Computed values

crystal & space group & system & functional & average nearest-neighbor distance ⟨d$_{NN}$⟩ [angstrom] & Ni-site bond length averaged over the 6 nearest neighbours [angstrom] \\
\hline
AgNi$_{4}$Sn & F-43m & using the AgCu$_{4}$Sn cell parameters & DFT-PBEsol & 2.592 & 2.453 \\